Simulation summary

C (Fd-3m), Ar diffusing interstitially, diamond-cubic, q = 0 | r²SCAN (remark: only the highest hops were relaxed with spin polarisation; At the saddle of hop 1 the triplet is lower still, by 0.04 eV, so the defect may change its spin there) | migration barrier (at least along [0 1 0]): 2.44 eV
Ce2O2BrCl (P4mm) | r²SCAN+U shifted to the HSE06 gap | computed onset above band gap: 0.53 eV | efficiency of an ideal solar cell 0.5 μm thick by direct absorption: 0.4 %
PaOBr (P2/m) | r²SCAN+rVV10 | electron mass (along b): 1.3 m_e | electron mass (along a): 14 m_e
Mn2RhAuN (P4/mmm) | r²SCAN | quadrupole coupling size (Au): 156 MHz | highest NQR line (Au): 77.9 MHz
CsFeBP2O8(OH) (P21/c) | r²SCAN with spin–orbit coupling | magnetic anisotropy constant: 0.033 MJ/m³ | magnetic anisotropy energy: 0.040 meV per magnetic atom
NiIrTe6 (R-3) | r²SCAN | quadrupole coupling size (Ir): 43.6 MHz | highest NQR line (Ir): 21.8 MHz
rhombohedral Bi2Se3 (R-3m) | HSEsol | formation energy: -0.4 eV/atom; vs experiment: formation enthalpy = -140.2 kJ/mol (298 K)
Rb2K6Au2O (P-31m) | r²SCAN | field gradient Vzz (Au): -5.39 ×10²¹ V/m² | field gradient's asymmetry (Au): 0.00 | quadrupole coupling size (Au): 71.3 MHz | highest NQR line (Au): 35.7 MHz